derived from the study of a defect (r2SCAN, against HSE06's band edges), and from the study of self-trapping (r2SCAN, with the carrier's self-interaction removed) run on ErVO4 in I41/a finished: ΔE for replacing h⁺ with H⁺ = -1.44 eV
derived from the study of a defect (r2SCAN, against HSE06's band edges), and from the study of self-trapping (r2SCAN, with the carrier's self-interaction removed) run on rhombohedral BaCa6O(PO4)4 in R-3m, H_i finished: ΔE for replacing h⁺ with H⁺ = -0.93 eV